First-principles data

DFT-r2SCAN predicts that YAu6Al in C2/m has a heat of formation of -0.46 eV atom⁻¹.
r2SCAN+rVV10 gives C₁₃H₉BrF₅N in Pc a H–N nearest-neighbor distance of 1.05 Å, a C–H nearest-neighbor distance of 1.08 Å, a C–F nearest-neighbor distance of 1.33 Å, a d_NN(C–C) of 1.38 Å and a H–Br nearest-neighbor distance of 2.16 Å.